Computed values

[DFT-PBEsol] B2PSb [I-42d, tetragonal], cell parameters taken from B2PAs: Voigt–Reuss–Hill shear modulus = 137.1 GPa, modulus of elasticity (Hill average) = 341.7 GPa, elastic tensor component C11 = 357.4 GPa, elastic tensor component C12 = 157.6 GPa, elastic tensor component C13 = 158.6 GPa